Crystal & Symmetry & Method & Remark & Result \\
\hline
LaAlSe₂ & P2₁, no. 4 & r²SCAN & without LO-TO splitting & highest-frequency Γ mode without LO–TO splitting 322 cm-1 \\
Al₃B₂P₃As₂ & R3m, no. 160 & HSE & - & cell parameter a 3.659 Å; cell parameter along the c axis 45.83 Å; volumetric mass density 3.238 g/cm^3; ⟨d_NN⟩ 2.180 Å; shortest As–neighbor distance in the first coordination shell 2.075 Å; first-shell As bond distance (max.) 2.467 Å \\